SiO2 (Cmc21), S substituting for O (site 5 of 5), 3.12% S / hybrid DFT (HSE06) / theoretical widest gap near the Fermi level 6.051 eV / theoretical gap between filled and empty levels 6.051 eV [expt.: undoped SiO2 (quartz, P3121): band gap 9.0 eV (approximate)]
stannite Cu2HgSiTe4 (I-42m) / DFT (PBEsol) / volume 28 Å³/atom
Ca3Y3AsP2S3 (Cm) / DFT (r2SCAN) / bulk modulus 69 GPa
Ni3PdCu (Cmcm) / EAM (force field) / bulk modulus 140 GPa
WIr2Rh (Amm2), neutral antisite rhodium on the tungsten sublattice (Rh_W) (site 2 of 2), pure-element reservoirs, 32-atom supercell / r²SCAN+SOC (remark: doubtful: it includes the strain energy of another functional's geometry) / formation energy 1.6 eV
LaRuIrP2 (P4/nmm) / PET-OMAD-S (machine-learned potential) / lowest optical phonon at the zone centre (negative if imaginary) 77.61 cm⁻¹
KSnH(0 1 0) (P2_1/m), t_film = 9.2 Å / GW (G0W0@r²SCAN) / theoretical smallest direct gap 1.727 eV
layered perovskite Sr2RuO4 (I4/mmm) / r²SCAN+D3(BJ) / density of states within about 0.4 eV of the Fermi level 0.456 states/eV per atom
wurtz-stannite Cu2CdSiS4, sulfur-site selenium (Se_S) (site 1 of 3), 1 out of 16 / HSE12s / theoretical widest gap near the Fermi level 2.487 eV / theoretical gap between filled and empty levels 2.487 eV [expt.: undoped Cu2CdSiS4 (wurtz-stannite, Pmn21): band gap 2.45 eV (300 K, indirect)]
V2CrCo (P4/mmm) / DFT (PBEsol) / longitudinal speed of sound in a polycrystal 6.708 km/s / transverse speed of sound in a polycrystal 3.248 km/s / elastic Debye temperature 478.7 K
TlNiO3(0 0 1) (Pnma), t_film = 10.4 Å / HISS (remark: doubtful) / theoretical band gap 0.7 eV
Nb14ZnSn (P4/mmm), neutral vacant niobium site (Va_Nb) (site 3 of 5), pure-element reservoirs, 32-atom supercell / DFT (PBEsol) / formation energy 1.8 eV
Mg3Sc2Au2Zn (P-4m2), neutral Au-on-Sc antisite, 32-atom cell, from the pure elements / MS-B86bl (remark: doubtful: it includes the strain energy of another functional's geometry) / formation energy 0.7 eV
In3Ga3Se4Te2 (Cm), isolated sheet, 1L / r²SCAN+D3(BJ) (remark: doubtful) / ionization potential 5.7 eV
SrRhCoSi2 (I-4m2) / hybrid DFT (HSE06) (remark: doubtful: it includes the strain energy of another functional's geometry) / formation energy -0.7 eV/atom
BeIn2GeN4 (I-42m) / hybrid DFT (HSE06) / volume 12 Å³/atom
MgLaPd2Ge2 (P-3m1), (10-10) surface, 15.0 Å film / DFT (r2SCAN) / work function 4.4 eV
TiVSn2S8 (C2/m) / DFT (r2SCAN) / density of states within about 0.4 eV of the Fermi level 0.249 states/eV per atom / spin polarisation near the Fermi level 52.89 % / largest spin moment on one atom 1.047 μB
Y3Sc4AlN8 (P2), neutral vacant nitrogen site (Va_N) (next to 1 Al, 4 Sc and 1 Y), pure-element reservoirs, 32-atom supercell / DFT (PBEsol) (remark: doubtful) / formation energy 3.1 eV
B2 FeSi, iron-site nickel (Ni_Fe), 1 out of 16 / r²SCAN+rVV10 / substitution energy 0.5 eV
HfSnSSe3 (Pm), isolated sheet, 1L / MS-B86bl / electron affinity 5.9 eV
La2CoSi2 (C2/m) / PET-OMat-S (machine-learned potential) / bulk modulus 76 GPa
AgCd2AlO4 (I-42m), cadmium-site bismuth (Bi_Cd), 1 out of 8 / hybrid DFT (HSE06) (remark: doubtful: it includes the strain energy of another functional's geometry) / substitution energy 1.2 eV
MgLa2RhO6(0 1 0) (P2_1/c), t_film = 8.4 Å / hybrid DFT (HSE06) (remark: doubtful: this k-mesh is coarse for a metal) / electron affinity 4.7 eV